Compound & Symmetry & Case & Method & Remark & Bulk modulus [GPa] \\
\hline
Al3 B1 Ga3 Sb7 & R3m, no. 160 & - & PET-OMat-S+D3(BJ) (machine-learned potential) & - & 56 \\
Co2 In2 Sb1 Sn1 & R3m, no. 160 & - & MACE-MPA-0 (machine-learned potential) & - & 85 \\
TiTa2Si2 & P4/mbm & - & MACE-MPA-0 (machine-learned potential) & - & 203 \\
C4 Si3 Zr1 & Amm2, no. 38 & at the lattice parameters of TiSi$_{3}$C$_{4}$ & GFN1-xTB (tight binding) & - & 261 \\
Mo1 N2 Zr1 & P-6m2, no. 187 & - & MACE-MPA-0 (machine-learned potential) & doubtful: it relaxed to a cell whose proportions differ from the given one's by over 8% & 222 \\
Ru6AgCu & C2/m & - & SevenNet-0 (machine-learned potential) & doubtful: it relaxed to a cell whose proportions differ from the given one's by over 8% & 224 \\
Ga4 In2 S5 Se1 & Cm, no. 8 & - & SevenNet-l3i5+D3(BJ) (machine-learned potential) & - & 36 \\
MoPt3Si2 & P4/mmm & - & DFT (PBEsol) & - & 239 \\